{"formula": "glassy InGaZnO4", "case": "O atom (bonded to 2 In and 1 Ga; 3.96 Å from the defect) at interstitial H (charge +1; as a hydroxyl; nearest metals Ga at 2.4 Å, Ga at 2.6 Å, In at 2.7 Å, In at 2.8 Å and In at 2.8 Å)", "xc": "r2SCAN", "remark": "such values missed their lab check; a learned potential made the glass", "quadrupole coupling C_Q of ¹⁷O [MHz]": 5.77, "field-gradient asymmetry η": 0.56}